Computed values

DFT-r2SCAN predicts that PtAlTaO6 in P42nm has an electric field gradient Vzz at Al of -0.53 ×10²¹ V/m², an EFG asymmetry (Al) of 0.82, an absolute value of eQV_zz/h at the aluminum nucleus of 1.90 MHz, a highest nuclear quadrupole resonance frequency of aluminum of 0.516 MHz, an electric field gradient Vzz at Ta of -12.6 ×10²¹ V/m² and an EFG asymmetry (Ta) of 0.58.